DFT results

Calculations on Y2Pt3PdCd2 (Cm) with PET-MAD-S 1.6 (machine-learned potential) yield an atomic volume of 20.0 Å^3/atom.

Calculations on InSbTe$_2$ (#123) with r²SCAN yield a calculated energy gap between occupied and unoccupied states of 0.000 eV.